DFT results

Task: estimate the DFT-PBEsol result for GdNdO2 (space group R-3m).
Answer: theoretical band-gap energy 0.0 eV

Q: What does vdW-DF-cx give for MoAl (space group P4/nmm)?
A: The theoretical band-gap energy is 0.0 eV.

Q: What does rVV10 give for PdNb2Te5Se (space group Cm)?
A: The theoretical band-gap energy is 0.0 eV.

Q: What does DFT-PBEsol give for the (11-20) surface plane of IrAg2CuAl4 (space group P3m1) (thickness t = 8.4 Å)?
A: The theoretical band-gap energy is 0.0 eV.

Q: What does optB86b-vdW give for the (11-20) surface of Na3LaCl6 (space group R-3) (10.5 Å film)?
A: The theoretical band-gap energy is 3.6 eV.

Q: What does HISS+SOC give for the (11-20) surface of LiAuC2 (space group P-6m2) (16.9 Å film)?
A: The theoretical band-gap energy is 2.1 eV.

Task: estimate the hybrid DFT (HSE06) result for a (110)-oriented slab of Mg8La (t_film ≈ 14 Å, surface ∥ parent {100}_cubic, outermost Mg → Ca).
Answer: theoretical band-gap energy 0.0 eV

Task: estimate the HISS result for the (100) surface plane of Ga2AlNP2 (space group I-4m2) (thickness t = 5.5 Å).
Answer: theoretical band-gap energy 1.4 eV

Task: estimate the WC result for the (100) surface plane of MgCu5 (space group C2/m) (thickness t = 7.8 Å).
Answer: theoretical band-gap energy 0.0 eV

Task: estimate the HISS result for a two-dimensional crystal of CrGaSe3 (space group P2_1/m) (2-layer stack).
Answer: theoretical band-gap energy 1.7 eV

Task: estimate the BEEF-vdW result for TiNb2Ni3Cu3Al3 (space group Imm2).
Answer: theoretical band-gap energy 0.0 eV

Q: What does hybrid DFT (HSE06) give for the (001) surface plane of Zr2Ge (space group P4/nmm) (thickness t = 7.7 Å)?
A: The theoretical band-gap energy is 0.0 eV.